Simulation summary

Task: estimate the G0W0@ωB97X-D3(BJ)//ωB97X-D3(BJ) result for gaseous SnCl4(PH3) (name: tetrachloro(phosphine)tin) (remark: not checked against measurements).
Answer: binding energy of the occupied level numbered 8 from the HOMO, degenerate sets counted once 17.1 eV, binding energy of the occupied level numbered 9 from the HOMO, degenerate sets counted once 22.5 eV, binding energy of the occupied level numbered 10 from the HOMO, degenerate sets counted once 24.4 eV, binding energy of the occupied level numbered 11 from the HOMO, degenerate sets counted once 25.0 eV and binding energy of the occupied level numbered 12 from the HOMO, degenerate sets counted once 25.7 eV

Task: estimate the transition-state theory with Eckart tunneling on ωB97M-V//ωB97X-D3(BJ) result for the oxidative addition reaction Mo(CH$_2$CHCHCH$_2$)$_2$ + Si$_2$H$_6$ → Mo(CH$_2$CHCHCH$_2$)$_2$(SiH$_3$)$_2$ in the gas phase (remark: this method missed its lab check on rates; needs a change of spin, so may be far slower; may be far slower at low pressure; a path in another spin may be far faster).
Answer: log10 of the high-pressure-limit rate constant (cm³ molecule⁻¹ s⁻¹) for the triplet pathway at 100 °C -19.2, log10 of the high-pressure-limit rate constant (cm³ molecule⁻¹ s⁻¹) for the triplet pathway at 200 °C -18.3, log10 of the high-pressure-limit rate constant (cm³ molecule⁻¹ s⁻¹) for the triplet pathway at 300 °C -17.7 and log10 of the high-pressure-limit rate constant (cm³ molecule⁻¹ s⁻¹) for the triplet pathway at 400 °C -17.2

Q: What does rev-vdW-DF2 give for SiH$_2$I$_2$* → SiH$_2$I* + I* on CoSi(100) (Co/Si-terminated) with 1.3 nm⁻² of preadsorbed N,N'-diisopropylacetamidinate (1.56 nm² cell, iPr-amd: N,N'-diisopropylacetamidinate) (remark: this method missed its lab check on clean surfaces' barriers)?
A: The forward activation barrier from the adsorbed reactant is 0.61 eV, the reverse E$_a$ relative to isolated adsorbed products is 1.66 eV and the transition-state level on the energy profile, with the gas-phase reactant as zero is -1.49 eV.

Task: estimate the r²SCAN+rVV10//rev-vdW-DF2 result for the reaction Rh(EtCp)(cod)* + H* → Rh(cod)* + EtCpH* on Rh(100) (EtCpH: 1-ethylcyclopentadiene, cod: 1,5-cyclooctadiene) (remark: this method puts whole depositions too far uphill; an adsorbed state has a lower form, perhaps behind a barrier).
Answer: reaction energy at infinite separation of the adsorbed species -1.89 eV